DFT results

ordered Al₁.₅In₀.₅NAs [P3m1] (6% unlike-species pairs, P3m1 ordering) was studied in revPBE+D3(BJ) (remark: doubtful: it includes the strain energy of another functional's geometry), where its E − E(P3m1 order, 22% unlike pairs) equals 44.85 meV per atom.